Calculated properties

Task: estimate the DD-RSH-CAM result for interstitial Li in zeta-niobium pentoxide (remark: a lower state may be missing; this method missed its lab check on levels).
Answer: ZPL position for hole capture by a center of charge 0 4.49 eV, structural relaxation energy after a defect of charge 0 captures a hole 0.83 eV, mean energy of the phonons coupled to hole capture by a centre of charge 0 93 meV, lower limit of the Huang-Rhys parameter for hole capture at q = 0 8.9, classical hole capture barrier (q = 0) 4.07 eV and vertical emission energy for radiative hole capture by the 0 state 3.67 eV

Q: What does r2SCAN with HSE06 band edges give for interstitial Cr in alpha-silicon nitride (remark: a lower state may be missing)?
A: The E_ZPL (electron capture, initial charge +2) is 4.06 eV, the dFC (electron capture, initial charge state +2) is 1.03 eV, the average phonon energy for electron capture in charge state +2 is 64 meV, the lower bound on the Huang–Rhys factor S for electron capture in charge state +2 is 16.2, the configuration-coordinate crossing-point barrier for electron capture by the +2 charge state is 2.22 eV and the emission linewidth at 300 K for electron capture by the +2 charge state is 0.66 eV.

Q: What does DD-RSH-CAM give for interstitial Pd in cubic yttrium oxide (No. 206) (remark: a lower state may be missing; this method missed its lab check on levels)?
A: The E_ZPL (electron capture, initial charge +2) is 4.02 eV, the dFC (electron capture, initial charge state +2) is 1.44 eV, the average phonon energy for electron capture in charge state +2 is 62 meV, the lower bound on the Huang–Rhys factor S for electron capture in charge state +2 is 23.3, the configuration-coordinate crossing-point barrier for electron capture by the +2 charge state is 1.16 eV and the free-to-bound emission peak (radiative electron capture, initial q = +2) is 2.58 eV.

Task: estimate the r2SCAN+rVV10 with HSE06 band edges result for Bi at the B position in hexagonal boron nitride.
Answer: ZPL position for hole capture by a center of charge -2 4.73 eV, structural relaxation energy after a defect of charge -2 captures a hole 0.74 eV, mean energy of the phonons coupled to hole capture by a centre of charge -2 80 meV, lower limit of the Huang-Rhys parameter for hole capture at q = -2 9.2, classical hole capture barrier (q = -2) 5.42 eV and photoluminescence linewidth at 300 K for recombination of a valence-band hole with the defect in charge state -2 0.60 eV

Task: estimate the HSE06 hybrid DFT result for interstitial N in wurtzite CdS (P63mc) (remark: a lower state may be missing; this method missed its lab check on levels).
Answer: ZPL position for hole capture by a center of charge 0 1.36 eV, structural relaxation energy after a defect of charge 0 captures a hole 0.82 eV, mean energy of the phonons coupled to hole capture by a centre of charge 0 54 meV and classical hole capture barrier (q = 0) 0.09 eV

Task: estimate the DD-RSH-CAM result for La at the Sn position in rutile tin dioxide (remark: a lower state may be missing; this method missed its lab check on levels).
Answer: E_ZPL (electron capture, initial charge 0) 2.34 eV, dFC (electron capture, initial charge state 0) 1.43 eV, average phonon energy for electron capture in charge state 0 47 meV, lower bound on the Huang–Rhys factor S for electron capture in charge state 0 30.3, configuration-coordinate crossing-point barrier for electron capture by the 0 charge state 0.14 eV and free-to-bound emission peak (radiative electron capture, initial q = 0) 0.90 eV

Task: estimate the r2SCAN with HSE06 band edges result for Au on Ga's site in β-Ga2O3 (C2/m) (on the 4i site with 6 O neighbours at a mean 2.00 Å).
Answer: ZPL position for hole capture by a center of charge 0 2.26 eV, structural relaxation energy after a defect of charge 0 captures a hole 0.98 eV, mean energy of the phonons coupled to hole capture by a centre of charge 0 46 meV, lower limit of the Huang-Rhys parameter for hole capture at q = 0 21.5, classical hole capture barrier (q = 0) 0.42 eV and photoluminescence linewidth at 300 K for recombination of a valence-band hole with the defect in charge state 0 0.59 eV

Q: What does HSE06 hybrid DFT give for W at the Al position in α-alumina?
A: The ZPL position for hole capture by a center of charge 0 is 4.27 eV, the structural relaxation energy after a defect of charge 0 captures a hole is 1.07 eV, the mean energy of the phonons coupled to hole capture by a centre of charge 0 is 95 meV, the lower limit of the Huang-Rhys parameter for hole capture at q = 0 is 11.2, the classical hole capture barrier (q = 0) is 2.39 eV and the vertical emission energy for radiative hole capture by the 0 state is 3.20 eV.

Q: What does DD-RSH-CAM give for interstitial Mo in ScAl7N8 (No. 8) (an ordered alloy) (remark: a lower state may be missing; this method missed its lab check on levels)?
A: The ZPL position for hole capture by a center of charge +1 is 3.31 eV, the structural relaxation energy after a defect of charge +1 captures a hole is 0.67 eV, the mean energy of the phonons coupled to hole capture by a centre of charge +1 is 83 meV, the lower limit of the Huang-Rhys parameter for hole capture at q = +1 is 8.1, the classical hole capture barrier (q = +1) is 2.59 eV and the vertical emission energy for radiative hole capture by the +1 state is 2.64 eV.

Task: estimate the HSE06 hybrid DFT result for Cu on Zr's site in monoclinic ZrO2 (P21/c) (remark: this method missed its lab check on levels).
Answer: E_ZPL (electron capture, initial charge -1) 3.87 eV, dFC (electron capture, initial charge state -1) 1.19 eV, average phonon energy for electron capture in charge state -1 76 meV, lower bound on the Huang–Rhys factor S for electron capture in charge state -1 15.7, configuration-coordinate crossing-point barrier for electron capture by the -1 charge state 1.52 eV and free-to-bound emission peak (radiative electron capture, initial q = -1) 2.69 eV

Q: What does r2SCAN+rVV10 with HSE06 band edges give for interstitial C in In3AlAs4 (P-43m) (an ordered alloy) (remark: a lower state may be missing)?
A: The ZPL position for hole capture by a center of charge 0 is 0.63 eV and the structural relaxation energy after a defect of charge 0 captures a hole is 0.42 eV.

Q: What does DD-RSH-CAM give for interstitial Cr in tetragonal lead titanate (remark: a lower state may be missing; this method missed its lab check on levels)?
A: The E_ZPL (electron capture, initial charge +3) is 2.80 eV, the dFC (electron capture, initial charge state +3) is 0.61 eV, the average phonon energy for electron capture in charge state +3 is 65 meV, the lower bound on the Huang–Rhys factor S for electron capture in charge state +3 is 9.4, the configuration-coordinate crossing-point barrier for electron capture by the +3 charge state is 1.96 eV and the free-to-bound emission peak (radiative electron capture, initial q = +3) is 2.19 eV.

Task: estimate the HSE06 hybrid DFT result for Re at the Mg position in magnesium oxide.
Answer: ZPL position for hole capture by a center of charge +1 3.61 eV, structural relaxation energy after a defect of charge +1 captures a hole 1.18 eV, mean energy of the phonons coupled to hole capture by a centre of charge +1 79 meV, lower limit of the Huang-Rhys parameter for hole capture at q = +1 14.8, classical hole capture barrier (q = +1) 1.25 eV and vertical emission energy for radiative hole capture by the +1 state 2.43 eV

Task: estimate the r2SCAN with HSE06 band edges + a polaron self-interaction correction result for interstitial H in B-tantalum pentoxide (remark: a lower state may be missing; a charge may not be stable; not checked against measurements).
Answer: ZPL position for hole capture by a center of charge 0 4.20 eV, structural relaxation energy after a defect of charge 0 captures a hole 0.66 eV, mean energy of the phonons coupled to hole capture by a centre of charge 0 90 meV, lower limit of the Huang-Rhys parameter for hole capture at q = 0 7.4, classical hole capture barrier (q = 0) 4.70 eV and photoluminescence linewidth at 300 K for recombination of a valence-band hole with the defect in charge state 0 0.59 eV

Q: What does DD-RSH-CAM give for Cu on C's site in C (Fd-3m) (remark: this method missed its lab check on levels)?
A: The ZPL position for hole capture by a center of charge -1 is 2.91 eV, the structural relaxation energy after a defect of charge -1 captures a hole is 0.19 eV, the mean energy of the phonons coupled to hole capture by a centre of charge -1 is 102 meV, the lower limit of the Huang-Rhys parameter for hole capture at q = -1 is 1.9, the classical hole capture barrier (q = -1) is 9.53 eV and the vertical emission energy for radiative hole capture by the -1 state is 2.72 eV.

Task: estimate the r2SCAN with HSE06 band edges result for interstitial C in PZT 50/50 (No. 160) (remark: a lower state may be missing).
Answer: ZPL position for hole capture by a center of charge -2 2.53 eV, structural relaxation energy after a defect of charge -2 captures a hole 0.77 eV, mean energy of the phonons coupled to hole capture by a centre of charge -2 60 meV, classical hole capture barrier (q = -2) 1.01 eV and photoluminescence linewidth at 300 K for recombination of a valence-band hole with the defect in charge state -2 0.56 eV

Task: estimate the DD-RSH-CAM result for interstitial W in bixbyite dysprosium oxide (remark: a lower state may be missing; a charge may not be stable; this method missed its lab check on levels).
Answer: E_ZPL (electron capture, initial charge +4) 4.03 eV, dFC (electron capture, initial charge state +4) 1.26 eV, average phonon energy for electron capture in charge state +4 63 meV, lower bound on the Huang–Rhys factor S for electron capture in charge state +4 20.0, configuration-coordinate crossing-point barrier for electron capture by the +4 charge state 1.52 eV and free-to-bound emission peak (radiative electron capture, initial q = +4) 2.77 eV

Task: estimate the r2SCAN with HSE06 band edges result for Mn on Ga's site in wurtzite GaN (P63mc) (remark: this method missed its lab check on levels).
Answer: E_ZPL (electron capture, initial charge +1) 1.85 eV, dFC (electron capture, initial charge state +1) 0.65 eV, average phonon energy for electron capture in charge state +1 77 meV, lower bound on the Huang–Rhys factor S for electron capture in charge state +1 8.5, configuration-coordinate crossing-point barrier for electron capture by the +1 charge state 0.55 eV and emission linewidth at 300 K for electron capture by the +1 charge state 0.56 eV

Task: estimate the HSE06 hybrid DFT result for Si at the Al position in YAG (YAG) (on the 24d site with 4 O neighbours at a mean 1.77 Å) (remark: this method missed its lab check on levels).
Answer: ZPL position for hole capture by a center of charge 0 6.01 eV, structural relaxation energy after a defect of charge 0 captures a hole 0.99 eV, mean energy of the phonons coupled to hole capture by a centre of charge 0 62 meV, lower limit of the Huang-Rhys parameter for hole capture at q = 0 15.9, classical hole capture barrier (q = 0) 6.41 eV and vertical emission energy for radiative hole capture by the 0 state 5.03 eV

Q: What does HSE06 hybrid DFT give for Ru at the Ta position in orthorhombic tantalum(V) nitride (on the 8f site with 6 N neighbours at a mean 2.09 Å)?
A: The ZPL position for hole capture by a center of charge -1 is 1.23 eV, the structural relaxation energy after a defect of charge -1 captures a hole is 0.48 eV, the mean energy of the phonons coupled to hole capture by a centre of charge -1 is 71 meV, the lower limit of the Huang-Rhys parameter for hole capture at q = -1 is 6.8, the classical hole capture barrier (q = -1) is 0.29 eV and the vertical emission energy for radiative hole capture by the -1 state is 0.74 eV.

Task: estimate the DD-RSH-CAM result for Ru at the Si position in 4H-silicon carbide (on the 2b site with 4 C neighbours at a mean 1.89 Å).
Answer: E_ZPL (electron capture, initial charge +1) 2.52 eV, dFC (electron capture, initial charge state +1) 0.25 eV, average phonon energy for electron capture in charge state +1 92 meV, lower bound on the Huang–Rhys factor S for electron capture in charge state +1 2.7, configuration-coordinate crossing-point barrier for electron capture by the +1 charge state 5.14 eV and free-to-bound emission peak (radiative electron capture, initial q = +1) 2.27 eV

Q: What does HSE06 hybrid DFT give for Ta on Al's site in wurtzite AlN (P63mc)?
A: The ZPL position for hole capture by a center of charge +1 is 3.34 eV, the structural relaxation energy after a defect of charge +1 captures a hole is 0.81 eV, the mean energy of the phonons coupled to hole capture by a centre of charge +1 is 86 meV, the lower limit of the Huang-Rhys parameter for hole capture at q = +1 is 9.5, the classical hole capture barrier (q = +1) is 1.96 eV and the vertical emission energy for radiative hole capture by the +1 state is 2.52 eV.

Task: estimate the DD-RSH-CAM result for Hf at the Mg position in magnesium aluminate spinel (No. 227).
Answer: ZPL position for hole capture by a center of charge +1 7.26 eV, structural relaxation energy after a defect of charge +1 captures a hole 1.56 eV, mean energy of the phonons coupled to hole capture by a centre of charge +1 77 meV, lower limit of the Huang-Rhys parameter for hole capture at q = +1 20.4, classical hole capture barrier (q = +1) 5.20 eV and vertical emission energy for radiative hole capture by the +1 state 5.70 eV

Q: What does HSE06 hybrid DFT give for C at the Al position in GaAl7N8 (No. 8) (an ordered alloy, on the 4b site with 4 N neighbours at a mean 1.89 Å) (remark: this method missed its lab check on levels)?
A: The ZPL position for hole capture by a center of charge 0 is 3.76 eV, the structural relaxation energy after a defect of charge 0 captures a hole is 1.23 eV, the mean energy of the phonons coupled to hole capture by a centre of charge 0 is 76 meV, the lower limit of the Huang-Rhys parameter for hole capture at q = 0 is 16.2, the classical hole capture barrier (q = 0) is 1.31 eV and the vertical emission energy for radiative hole capture by the 0 state is 2.53 eV.